Simulation summary

According to r2SCAN ΔSCF on r2SCAN+rVV10 geometries, a surface Si atom (bonded to 4 Ni, and to C and Co of the adsorbate; 0.2 Å above the adsorbate-free surface's top heavy atom) beside intact adsorbed CoCp(CO)2 on bare NiSi(010), in the setting Pnma, whose b is the shortest axis (coverage 0.89 per nm²) (remark: its lab check passed, but had no case like this; the thin slab distorts; the surface is metastable, as it has a lower form; partly dissociated, with a bond stretched by over 18%) has a core-level Si 2p3/2 binding energy (from the Fermi level, calibrated to one measured line) of 99.44 eV, a core-level Si 2p3/2 binding-energy shift (relative to the substrate's own line) of -0.13 eV, an initial-state part of the Si 2p3/2 shift (relative to the substrate's own line) of -0.15 eV and a final-state (screening) part of the Si 2p3/2 shift (relative to the substrate's own line) of 0.02 eV.